{"compound": "CsKPt", "space_group": "P63/mmc, no. 194", "method": "r²SCAN+rVV10", "mass density [g/cm^3]": 6.25, "cohesive energy per atom [eV per atom]": 2.59}
{"compound": "ZrMn6Pb2Sn2P2", "space_group": "P6/mmm, no. 191", "method": "r²SCAN", "mass density [g/cm^3]": 7.54, "ΔE vs. competing phases [meV atom⁻¹]": 328, "cohesive energy per atom [eV per atom]": 3.47, "DOS at EF [per eV per atom]": 0.61}
{"compound": "RbBeH3", "space_group": "Pm-3m, no. 221", "method": "r²SCAN", "mass density [g/cm^3]": 3.07, "ΔE vs. competing phases [meV atom⁻¹]": 337, "cohesive energy per atom [eV per atom]": 2.24}
{"compound": "LiAlO2", "space_group": "P63mc, no. 186", "method": "r²SCAN", "mass density [g/cm^3]": 3.40, "ΔE vs. competing phases [meV atom⁻¹]": 20, "cohesive energy per atom [eV per atom]": 5.66, "experimental value": "LiAlO2 (phase not stated): density = 2.554 g/cm³"}